DFT results

r2SCAN meta-GGA predicts that CaLaPdZn2 in Imm2 (under biaxial strain of +1.2% in the (100) plane) has a softest optical mode frequency at q = 0 (negative if unstable) of 73.00 cm⁻¹.
MACE-MPA-0 (machine-learned potential) gives CdHg2ZnTe4 in Pmm2 (remark: without LO-TO splitting) a maximum zone-center phonon frequency (no LO-TO splitting) of 153 cm⁻¹.
DFT (PBEsol) gives LiLa2CuO2Te2 in P-4m2 a hole effective mass mh* harmonically averaged over directions of 0.443 m_e, a polycrystalline shear modulus in the Voigt-Reuss-Hill approximation of 38.06 GPa, a Young's modulus E in the Hill approximation of 96.09 GPa, a C11 of 141.2 GPa and a C12 of 41.05 GPa.
r2SCAN meta-GGA predicts that Be5Pt in F-43m (+2.25% [001]/[110] shear strain) (remark: without LO-TO splitting) has a maximum zone-center phonon frequency (no LO-TO splitting) of 896 cm⁻¹.
MACE-MPA-0 (machine-learned potential) predicts that Ti4NbCo in P4/mmm (+6.75% [001]/[100] shear strain) has a softest optical mode frequency at q = 0 (negative if unstable) of 67.70 cm⁻¹.
DFT (PBEsol) predicts that MoRu2Ni in P-6m2 (at p = 6 GPa) has an atomic volume of 13.0 Å³/atom.
r2SCAN meta-GGA predicts that NbPt2 in Cmcm has a density of states within about 0.2 eV of the Fermi energy of 0.451 states/eV per atom, an intraband plasma frequency ωp (isotropic average) of 4.347 eV and a directionally averaged resistivity–mean free path product of 14.68 10⁻¹⁶ Ω m².
HSE06 hybrid DFT predicts that Heusler HfPd2Sn in Fm-3m (on the lattice of TiPd2Sn) has a calculated bandgap energy of 0.00 eV.
HSE06 hybrid DFT gives WC-type RuB (under biaxial strain of +3.6% in the (11-20) plane, other dimensions fixed) (remark: without LO-TO splitting) a maximum zone-center phonon frequency (no LO-TO splitting) of 473 cm⁻¹.
r2SCAN+rVV10 gives HfZr3STe7 in P3m1 an atomic volume of 29.9 Å³/atom.
r2SCAN meta-GGA predicts that Al2ScZn in F-43m has a formation energy of -0.16 eV per atom.
r2SCAN+D3(BJ) predicts that MgAgSeSO6 in Cm has a density of states within about 0.4 eV of the Fermi energy of 0.253 states/eV per atom.